At the ensemble Monte Carlo (on r2SCAN's valleys corrected by HSE06) level, rutile germanium(IV) oxide (space group P42/mnm) (bands: hse06, direction: fastest, kelvin: 300, field: 300, length: 50) shows an average electron transit velocity for the first 50 nm traveled in a 300 kV/cm field of 2.30 10⁷ cm/s and a longitudinal electron mobility (∥ E, Monte Carlo) of 480 cm² V⁻¹ s⁻¹.